Simulation summary

* La3Zn11 (Immm): rev-vdW-DF2 density 7.00 g/cm³, energy above competing phases 6 meV/atom, states at Fermi level 0.56 per eV per atom
* intermetallic MoIr₂ (Pnma, No. 62): r2SCAN density 18.30 g/cm³, energy above competing phases -8 meV/atom, cohesive energy 6.99 eV/atom, states at Fermi level 0.39 per eV per atom
* Pr2C2S (C2/m): r2SCAN+rVV10 density 5.75 g/cm³, energy above competing phases -62 meV/atom, states at Fermi level 0.30 per eV per atom
* silver mercury fluoride AgHgF₄ (I4/mcm, No. 140): r2SCAN density 7.58 g/cm³, energy above competing phases -6 meV/atom, cohesive energy 2.60 eV/atom
* intermetallic LaAu₂Al₃ (C2/m, No. 12): r2SCAN density 8.50 g/cm³, energy above competing phases 32 meV/atom, cohesive energy 4.31 eV/atom, states at Fermi level 0.32 per eV per atom
* ScTe₇S₁₆ (R3̄m, No. 166): HSE06+D3 density 4.39 g/cm³, energy above competing phases 149 meV/atom
* intermetallic Pt₃SnBi₅ (P31m, No. 157): PBEsol density 12.86 g/cm³, energy above competing phases 40 meV/atom, states at Fermi level 0.46 per eV per atom
* platinum silicide Pt₄Si (P4/nmm, No. 129): r2SCAN density 17.45 g/cm³, energy above competing phases 4 meV/atom, cohesive energy 5.96 eV/atom, states at Fermi level 0.45 per eV per atom